1. In₂SnTe in I-42d, 300 K: r2SCAN+rVV10 phonon thermal conductivity 4.0 W m⁻¹ K⁻¹, monoisotopic lattice thermal conductivity 4.0 W m⁻¹ K⁻¹, κ_L at 100 nm grain size 2.0 W m⁻¹ K⁻¹, thermal diffusivity due to phonons 3.5 mm²/s, constant-volume heat capacity 1.12 MJ/(m³ K), heat-capacity-weighted anharmonic phonon linewidth as a percentage of frequency 2.0
2. PbFCl-type calcium hydride chloride, 600 K: r2SCAN meta-GGA lattice thermal conductivity (κ_l) along [100] 2.9 W m⁻¹ K⁻¹, κ_lat (b axis) 2.9 W m⁻¹ K⁻¹, LTC along the c-axis 1.6 W m⁻¹ K⁻¹
3. ordered Ba₀.₂₅Ca₀.₇₅Se in P4/mmm, 300 K: r2SCAN+rVV10 lattice thermal conductivity (κ_l) along [100] 4.7 W m⁻¹ K⁻¹, κ_lat (b axis) 4.7 W m⁻¹ K⁻¹, LTC along the c-axis 2.5 W m⁻¹ K⁻¹
4. Li₂MoO₃(TeO₃) in P2₁/c, 300 K: r2SCAN meta-GGA phonon thermal conductivity 2.2 W m⁻¹ K⁻¹, monoisotopic lattice thermal conductivity 2.2 W m⁻¹ K⁻¹, κ_L at 100 nm grain size 1.8 W m⁻¹ K⁻¹, thermal diffusivity due to phonons 0.87 mm²/s, constant-volume heat capacity 2.54 MJ/(m³ K), heat-capacity-weighted anharmonic phonon linewidth as a percentage of frequency 4.3
5. russellite bismuth tungstate, 300 K: r2SCAN meta-GGA lattice thermal conductivity (κ_l) along [100] 2.3 W m⁻¹ K⁻¹, κ_lat (b axis) 1.1 W m⁻¹ K⁻¹, LTC along the c-axis 2.5 W m⁻¹ K⁻¹
6. Ho(SeO₃)F in P2₁/c, 600 K: r2SCAN meta-GGA phonon thermal conductivity 1.7 W m⁻¹ K⁻¹, monoisotopic lattice thermal conductivity 1.7 W m⁻¹ K⁻¹, κ_L at 100 nm grain size 1.5 W m⁻¹ K⁻¹, thermal diffusivity due to phonons 0.58 mm²/s, constant-volume heat capacity 2.91 MJ/(m³ K), heat-capacity-weighted anharmonic phonon linewidth as a percentage of frequency 4.9
7. Dy3NiAlS7 in P63, at 600 K: r2SCAN meta-GGA phonon thermal conductivity 0.99 W m⁻¹ K⁻¹, monoisotopic lattice thermal conductivity 0.99 W m⁻¹ K⁻¹, κ_L at 100 nm grain size 0.83 W m⁻¹ K⁻¹, thermal diffusivity due to phonons 0.49 mm²/s, constant-volume heat capacity 2.00 MJ/(m³ K), heat-capacity-weighted anharmonic phonon linewidth as a percentage of frequency 4.6
8. Nb2Co2AlSb in I-42d, at 300 K: r2SCAN meta-GGA lattice thermal conductivity (κ_l) along [100] 17 W m⁻¹ K⁻¹, κ_lat (b axis) 17 W m⁻¹ K⁻¹, LTC along the c-axis 15 W m⁻¹ K⁻¹
9. BaP₃ in P2₁/c, 300 K: r2SCAN+rVV10 lattice thermal conductivity (κ_l) along [100] 1.9 W m⁻¹ K⁻¹, κ_lat (b axis) 1.5 W m⁻¹ K⁻¹, LTC along the c-axis 2.0 W m⁻¹ K⁻¹
10. AlB2-type titanium diboride, 600 K: r2SCAN meta-GGA (remark: metallic, and in good metals electrons carry most of the heat; by r2SCAN, their part is 110 W/(m K) at 300 K; the lattice part leaves out scattering by electrons, so may be too high) phonon thermal conductivity 57 W m⁻¹ K⁻¹, monoisotopic lattice thermal conductivity 64 W m⁻¹ K⁻¹, κ_L at 100 nm grain size 29 W m⁻¹ K⁻¹, thermal diffusivity due to phonons 14 mm²/s, constant-volume heat capacity 4.15 MJ/(m³ K), heat-capacity-weighted anharmonic phonon linewidth as a percentage of frequency 0.93
11. MgGaCrS₄ in Imma, 600 K: r2SCAN meta-GGA lattice thermal conductivity (κ_l) along [100] 3.2 W m⁻¹ K⁻¹, κ_lat (b axis) 3.7 W m⁻¹ K⁻¹, LTC along the c-axis 3.3 W m⁻¹ K⁻¹
12. scandium(III) selenide in R-3, 300 K: r2SCAN meta-GGA lattice thermal conductivity (κ_l) along [100] 4.8 W m⁻¹ K⁻¹, κ_lat (b axis) 4.8 W m⁻¹ K⁻¹, LTC along the c-axis 3.4 W m⁻¹ K⁻¹
13. ZnMnInS₄ in Imma, 600 K: r2SCAN meta-GGA (remark: metallic, and in good metals electrons carry most of the heat; the lattice part leaves out scattering by electrons, so may be too high) phonon thermal conductivity 2.4 W m⁻¹ K⁻¹, monoisotopic lattice thermal conductivity 2.4 W m⁻¹ K⁻¹, κ_L at 100 nm grain size 1.7 W m⁻¹ K⁻¹, thermal diffusivity due to phonons 1.2 mm²/s, constant-volume heat capacity 2.02 MJ/(m³ K), heat-capacity-weighted anharmonic phonon linewidth as a percentage of frequency 6.2
14. Mg6MnS8 in Fm-3m, at 600 K: r2SCAN meta-GGA phonon thermal conductivity 3.1 W m⁻¹ K⁻¹, monoisotopic lattice thermal conductivity 3.1 W m⁻¹ K⁻¹, κ_L at 100 nm grain size 2.6 W m⁻¹ K⁻¹, thermal diffusivity due to phonons 1.4 mm²/s, constant-volume heat capacity 2.20 MJ/(m³ K), heat-capacity-weighted anharmonic phonon linewidth as a percentage of frequency 3.3
15. Ca₃Ce₂ZrN₆ in C2/m, 300 K: r2SCAN meta-GGA lattice thermal conductivity (κ_l) along [100] 7.0 W m⁻¹ K⁻¹, κ_lat (b axis) 6.4 W m⁻¹ K⁻¹, LTC along the c-axis 5.5 W m⁻¹ K⁻¹
16. barium nickel niobate in P-3m1, 300 K: r2SCAN+U phonon thermal conductivity 5.2 W m⁻¹ K⁻¹, monoisotopic lattice thermal conductivity 5.2 W m⁻¹ K⁻¹, κ_L at 100 nm grain size 3.6 W m⁻¹ K⁻¹, thermal diffusivity due to phonons 2.1 mm²/s, constant-volume heat capacity 2.48 MJ/(m³ K), heat-capacity-weighted anharmonic phonon linewidth as a percentage of frequency 2.0
17. Ga₄As₃N in P-43m, 600 K: r2SCAN meta-GGA (remark: metallic, and in good metals electrons carry most of the heat; the lattice part leaves out scattering by electrons, so may be too high) phonon thermal conductivity 9.5 W m⁻¹ K⁻¹, monoisotopic lattice thermal conductivity 9.5 W m⁻¹ K⁻¹, κ_L at 100 nm grain size 5.4 W m⁻¹ K⁻¹, thermal diffusivity due to phonons 4.6 mm²/s, constant-volume heat capacity 2.08 MJ/(m³ K), heat-capacity-weighted anharmonic phonon linewidth as a percentage of frequency 1.7
18. arsenic pentoxide in P4₁2₁2, 600 K: r2SCAN meta-GGA lattice thermal conductivity (κ_l) along [100] 1.6 W m⁻¹ K⁻¹, κ_lat (b axis) 1.6 W m⁻¹ K⁻¹, LTC along the c-axis 4.3 W m⁻¹ K⁻¹
19. Sr₂CuTe₂F₂ in P-4m2, 300 K: r2SCAN meta-GGA (remark: metallic, and in good metals electrons carry most of the heat; the lattice part leaves out scattering by electrons, so may be too high) lattice thermal conductivity (κ_l) along [100] 2.5 W m⁻¹ K⁻¹, κ_lat (b axis) 2.5 W m⁻¹ K⁻¹, LTC along the c-axis 1.9 W m⁻¹ K⁻¹
20. Fe₂InSnO₆ in P1, 600 K: r2SCAN+U lattice thermal conductivity (κ_l) along [100] 4.0 W m⁻¹ K⁻¹, κ_lat (b axis) 4.2 W m⁻¹ K⁻¹, LTC along the c-axis 4.0 W m⁻¹ K⁻¹
21. La₄MnSi₃O₁₃ in P6₃, 300 K: r2SCAN+U lattice thermal conductivity (κ_l) along [100] 1.8 W m⁻¹ K⁻¹, κ_lat (b axis) 1.8 W m⁻¹ K⁻¹, LTC along the c-axis 2.0 W m⁻¹ K⁻¹
22. wurtz-stannite Cu₂MnSiSe₄, 300 K: r2SCAN meta-GGA lattice thermal conductivity (κ_l) along [100] 3.3 W m⁻¹ K⁻¹, κ_lat (b axis) 2.9 W m⁻¹ K⁻¹, LTC along the c-axis 3.6 W m⁻¹ K⁻¹
23. SrZrGe₂O₇ in C2, 600 K: r2SCAN meta-GGA lattice thermal conductivity (κ_l) along [100] 1.8 W m⁻¹ K⁻¹, κ_lat (b axis) 1.2 W m⁻¹ K⁻¹, LTC along the c-axis 1.8 W m⁻¹ K⁻¹
24. Ba2Bi2Si4O13 in C2/c, at 600 K: r2SCAN meta-GGA lattice thermal conductivity (κ_l) along [100] 0.98 W m⁻¹ K⁻¹, κ_lat (b axis) 1.1 W m⁻¹ K⁻¹, LTC along the c-axis 1.4 W m⁻¹ K⁻¹
25. ScAl(BO3)2 in R-3, at 600 K: r2SCAN meta-GGA phonon thermal conductivity 10 W m⁻¹ K⁻¹, monoisotopic lattice thermal conductivity 10 W m⁻¹ K⁻¹, κ_L at 100 nm grain size 7.9 W m⁻¹ K⁻¹, thermal diffusivity due to phonons 2.6 mm²/s, constant-volume heat capacity 3.87 MJ/(m³ K), heat-capacity-weighted anharmonic phonon linewidth as a percentage of frequency 2.0
26. CdSb₂ in I4₁22, 300 K: r2SCAN+rVV10 phonon thermal conductivity 1.7 W m⁻¹ K⁻¹, monoisotopic lattice thermal conductivity 1.8 W m⁻¹ K⁻¹, κ_L at 100 nm grain size 1.1 W m⁻¹ K⁻¹, thermal diffusivity due to phonons 1.4 mm²/s, constant-volume heat capacity 1.28 MJ/(m³ K), heat-capacity-weighted anharmonic phonon linewidth as a percentage of frequency 3.1
27. Ca₂FeNbO₆ in P2₁/c, 300 K: r2SCAN+U lattice thermal conductivity (κ_l) along [100] 5.2 W m⁻¹ K⁻¹, κ_lat (b axis) 4.7 W m⁻¹ K⁻¹, LTC along the c-axis 5.2 W m⁻¹ K⁻¹
28. BaLaZrN₃ in P2₁/m, 300 K: r2SCAN meta-GGA lattice thermal conductivity (κ_l) along [100] 4.2 W m⁻¹ K⁻¹, κ_lat (b axis) 4.5 W m⁻¹ K⁻¹, LTC along the c-axis 3.5 W m⁻¹ K⁻¹
29. olivine-type NaEuGeO₄, 300 K: r2SCAN meta-GGA phonon thermal conductivity 3.6 W m⁻¹ K⁻¹, monoisotopic lattice thermal conductivity 3.6 W m⁻¹ K⁻¹, κ_L at 100 nm grain size 2.5 W m⁻¹ K⁻¹, thermal diffusivity due to phonons 1.6 mm²/s, constant-volume heat capacity 2.29 MJ/(m³ K), heat-capacity-weighted anharmonic phonon linewidth as a percentage of frequency 2.5
30. BiIrSe in P213, at 300 K: r2SCAN meta-GGA phonon thermal conductivity 12 W m⁻¹ K⁻¹, monoisotopic lattice thermal conductivity 12 W m⁻¹ K⁻¹, κ_L at 100 nm grain size 5.5 W m⁻¹ K⁻¹, thermal diffusivity due to phonons 6.4 mm²/s, constant-volume heat capacity 1.86 MJ/(m³ K), heat-capacity-weighted anharmonic phonon linewidth as a percentage of frequency 0.33
31. monoclinic silicon pyrophosphate, 600 K: r2SCAN meta-GGA phonon thermal conductivity 4.7 W m⁻¹ K⁻¹, monoisotopic lattice thermal conductivity 4.7 W m⁻¹ K⁻¹, κ_L at 100 nm grain size 4.2 W m⁻¹ K⁻¹, thermal diffusivity due to phonons 1.5 mm²/s, constant-volume heat capacity 3.14 MJ/(m³ K), heat-capacity-weighted anharmonic phonon linewidth as a percentage of frequency 2.3
32. EuOF in R-3m, at 300 K: r2SCAN meta-GGA phonon thermal conductivity 8.3 W m⁻¹ K⁻¹, monoisotopic lattice thermal conductivity 8.4 W m⁻¹ K⁻¹, κ_L at 100 nm grain size 5.4 W m⁻¹ K⁻¹, thermal diffusivity due to phonons 3.3 mm²/s, constant-volume heat capacity 2.54 MJ/(m³ K), heat-capacity-weighted anharmonic phonon linewidth as a percentage of frequency 2.1